Task: estimate the HISS result for the (110) face of RhCoZnSn (F-43m) (t_film = 4.3 Å).
Answer: density of states within about 0.2 eV of the Fermi level 0.411 states/eV per atom, spin polarisation near the Fermi level 8.85 % and largest spin moment on one atom 1.981 μB

Q: What does HSE give for a neutral Ba vacancy defect (Vac_Ba) in BaSbAs2 (C2/m) (cell size N_atoms = 32)?
A: The density of states within about 0.4 eV of the Fermi level is 0.245 states/eV per atom.